First-principles data

Bi2 Br1 O4 Tb1 (P4/mmm), tin at the bismuth position, in the growth regime where the defect forms most readily | r2SCAN with HSE06 band edges | formation energy with Fermi level at valence band top (charge +1): 0.04 eV